Calculated properties

[r²SCAN+D4] CdZn4SeTe4 (R3m, No. 160), (10-10)-plane biaxial strain: -2.4%: volume = 27.5 A^3/atom